When a neutral Ga antisite on the Sb site (Ga_Sb) (4-fold site) in Ba2Pd4GaSb3 (space group P-4m2) (30-atom cell) is calculated with BEEF-vdW, the mean density of states in a window of roughly ±0.4 eV centred on EF is 0.566 states/eV per atom. When Zr incorporated on the W sublattice (Zr_W) in TaW2Mo5 (space group I4/mmm) (1 in 8) is calculated with HISS, the mean density of states in a window of roughly ±0.4 eV centred on EF is 0.360 states/eV per atom. We ran rev-vdW-DF2 on InVO4 (space group Cmcm) and found that its calculated width of the largest electronic gap close to EF is 3.232 eV and its calculated gap between the highest occupied and lowest unoccupied levels is 3.232 eV. We ran r²SCAN on Fe incorporated on the Pt sublattice (Fe_Pt) in L12 PtCu3 (1 in 8) and found that its lattice constant a is 3.676 angstrom, its mean distance between the dopant and its 12 nearest neighbours is 2.571 angstrom and its per-atom volume change ΔV/V0 is -0.603 %. When In3Sn5 (space group Pmmm) is calculated with GGA-PBEsol, the mean density of states in a window of roughly ±0.4 eV centred on EF is 0.518 states/eV per atom. We ran rVV10 on Pb substituting for V (6-fold site) in V3B2 (space group P4/mbm) (1 in 18) and found that its mean density of states in a window of roughly ±0.4 eV centred on EF is 0.451 states/eV per atom. We ran r²SCAN on a neutral Ga vacancy in InGaAl2N4 (space group P-42c) (32-atom cell) and found that its total magnetization of the cell is 1 μ_B and its largest atomic spin magnetic moment is 0.206 μ_B. We ran HSE on TiTaSb (space group I4/mmm) and found that its calculated band gap is 0.00 eV. When a neutral interstitial C atom (C_i) in Sr6IrRh (space group Amm2) (24-atom cell) is calculated with mTASK, the mean density of states in a window of roughly ±0.4 eV centred on EF is 0.574 states/eV per atom. We ran MS-PBEl on a (10-10)-oriented surface of HfNb2C3 (space group P-3m1) (11.0 Å film) (remark: doubtful: it includes the strain energy of another functional's geometry) and found that its surface energy per unit area is 3.50 J m-2. We ran r2SCAN+rVV10 on a neutral B antisite on the Ga site (B_Ga) (3-fold site) in GaB3N2P2 (space group Cm) (32-atom cell) and found that its mean radial displacement of the defect's first coordination shell (positive outward) is -0.238 angstrom and its largest atomic shift in the host crystal is 0.263 angstrom. We ran GGA-PBEsol on the (100) surface of GaAl4As3Sb2 (space group I-4m2) (6.2 Å film) and found that its surface energy per unit area is 0.72 J m-2. When P incorporated on the S sublattice (P_S) in Co2AgS4 (space group I41/amd) (1 in 16) is calculated with r²SCAN, the mean density of states in a window of roughly ±0.4 eV centred on EF is 0.462 states/eV per atom. When CrZrCN (space group R3m) is calculated with GGA-PBEsol (remark: not the ground state), the mean density of states in a window of roughly ±0.4 eV centred on EF is 0.572 states/eV per atom, the DOS spin polarization near EF is 48.22 % and the largest atomic spin magnetic moment is 1.964 μ_B. When Ba3WO6 (space group C2/m) is calculated with HSE, the closest atom–atom distance is 1.926 angstrom. When the (110) surface of Pt3Ag7 (space group Pmm2) (9.2 Å film) is calculated with HSE12s (remark: doubtful: it includes the strain energy of another functional's geometry), the surface energy per unit area is 0.90 J m-2.